Formula  Method  Remark  Result
a single Cu adatom on bare wurtzite ZnO(10-10)  r²SCAN+rVV10  -  shortest distance to an O atom at the most stable adsorption site 1.87 Å; zad − z_top(clean) at the lowest-energy site 1.38 Å; Bader charge at the most stable site 0.24 e; abs(ms) of the adatom from Hirshfeld partitioning, lowest-energy adsorption site 0.56 μB
a single Cu adatom on bare α-Al2O3(0001)  r²SCAN+rVV10  -  shortest adatom–O bond length at the saddle point of the hop with the lowest activation energy 2.13 Å; height above the topmost atom of the clean surface at the saddle point of the lowest-barrier hop 1.64 Å; q_Bader at the saddle point of the easiest hop 0.02 e; adatom spin moment magnitude (Hirshfeld) at the lowest-barrier hopping saddle point 0.61 μB
single Si adatom on TiN(111) with 1 ML of O occupying the sites of the next N layer  r²SCAN+rVV10  an idealized termination  shortest adatom–O bond length at the saddle point of the hop with the lowest activation energy 1.76 Å; height above the topmost atom of the clean surface at the saddle point of the lowest-barrier hop 1.33 Å; q_Bader at the saddle point of the easiest hop 1.68 e; adatom spin moment magnitude (Hirshfeld) at the lowest-barrier hopping saddle point 0.00 μB
W adatom on bare MgO(100)  r²SCAN+rVV10  -  shortest adatom–O bond length at the saddle point of the hop with the lowest activation energy 2.87 Å; height above the topmost atom of the clean surface at the saddle point of the lowest-barrier hop 2.50 Å; q_Bader at the saddle point of the easiest hop -0.07 e; adatom spin moment magnitude (Hirshfeld) at the lowest-barrier hopping saddle point 5.44 μB